Compound	Space group	System	Theory	Remark	Result	experiment
ZrO2	P42/nmc	(100) surface, 5.4 Å film	HSE06	-	electron affinity 1.77 eV	ZrO2 (phase not stated): electron affinity 2.07 eV
PtNiSi2	Pmc21	(010) surface, 11.5 Å film	LDA	-	work function 4.97 eV	-
1T-PdTe₂	-	(101̄0) face, slab thickness = 7.1 Å	PBE	-	density of states within about 0.2 eV of the Fermi level 0.253 states/eV per atom	-
CsGaS₂-mC16	-	(001) face, slab thickness = 11.0 Å	HSE06	-	electron affinity 2.25 eV	-
D023 ZrAl3	I4/mmm	(100) surface, 10.0 Å film	PBEsol	-	work function 4.32 eV	ZrAl3 (phase not stated): work function 3.31 eV (1400 K, approximate)
orthorhombic AlGa₃As₂P₂	Cmm2	-	PBE	-	energy of mixing from AlGa3P4 and AlGa3As4 in the P-43m structure 7.991 meV/atom	-
Ca2AsCl	P3m1	neutral Cl-on-As antisite, under +1.5% of biaxial strain in the (0001) plane (on the ordered crystal's own axes), 36-atom cell	HSEsol	-	computed gap between filled and empty levels 0.682 eV; largest spin moment on one atom 0.000 μB	-
zinc blende BeS	-	-	GW (G0W0 from PBE)	-	computed band gap 4.31 eV	band gap 5.5 eV
monoclinic BiSb₃SeTe₅	Cm	-	LDA	-	computed gap between filled and empty levels 0.108 eV	-
rhombohedral MgGeN₂	R3̄m	(112̄0) face, slab thickness = 4.4 Å	PBEsol	-	mean distance to the nearest neighbour 2.004 Å; distance between the film's outermost nuclei 3.057 Å; shortest distance between two atoms 1.913 Å	-
trigonal InGaSe₂	P3m1	2D sheet, 2-layer	PBE+D3(BJ)	doubtful	electron affinity 4.36 eV	-
rhombohedral LaYAl₂O₆	R32	Pb substitutional on Al, 1-in-8 replacement	PBE0	-	computed widest gap near the Fermi level 2.519 eV; computed gap between filled and empty levels 1.992 eV; net spin moment of the cell 1 μB; largest spin moment on one atom 0.161 μB	-
tetragonal MgZn₂O₃	I4̄m2	neutral Mg antisite on the Zn site, 30-atom simulation cell, -2.4% equibiaxial strain parallel to (001)	PBEsol	-	mean outward shift of the defect site's first shell of neighbours -0.005 Å; largest shift of a host atom 0.018 Å	-
trigonal MoSiC₂	P3m1	(112̄0) face, slab thickness = 7.7 Å	r²SCAN+rVV10	doubtful: it includes the strain energy of another functional's geometry	surface energy 2.30 J/m2	-
wurtzite BN	-	(112̄0) face, slab thickness = 5.1 Å	revPBE	-	electron affinity 2.47 eV	BN (cubic, F-43m): electron affinity -0.3 eV
hexagonal La₆TiVO₁₂	P6̄2m	-	WC	-	volume 20.1 Å³/atom	-